First-principles data

compound; case; method; result
gaseous SiCl3(NMe2); -; PBE0-D3(BJ); "shortest Si–Cl bond distance between the central atom and a ligand 2.035 angstrom; longest Si-Cl bond length, centre to ligand 2.049 angstrom; central-atom-to-ligand Si-N distance 1.685 angstrom; IAO partial charge of the central Si atom 1.23 e; QTAIM charge on the central Si 3.01 e"
gaseous SiCl3(OSiH3)⁻; doublet, anion of: trichloro(siloxy)silane; ωB97X-D3(BJ); "minimum Si–Cl distance between central atom and ligand 2.120 angstrom; maximum centre-to-ligand Si–Cl distance 2.303 angstrom; distance from central Si to ligand O 1.659 angstrom; smallest Cl-Si-Cl angle (at the central atom) 97 degrees; largest Cl-Si-Cl angle (at the central atom) 158 degrees; smallest Cl-Si-O angle (at the central atom) 94 degrees"
gaseous SiCl3(OH); -; PBE0-D3(BJ); "shortest Si–Cl bond distance between the central atom and a ligand 2.017 angstrom; longest Si-Cl bond length, centre to ligand 2.031 angstrom; central-atom-to-ligand Si-O distance 1.616 angstrom; IAO partial charge of the central Si atom 1.33 e; QTAIM charge on the central Si 3.06 e"
gaseous SiCl3(OMe); -; PBE0-D3(BJ); "shortest Si–Cl bond distance between the central atom and a ligand 2.017 angstrom; longest Si-Cl bond length, centre to ligand 2.033 angstrom; central-atom-to-ligand Si-O distance 1.607 angstrom; IAO partial charge of the central Si atom 1.32 e; QTAIM charge on the central Si 3.05 e"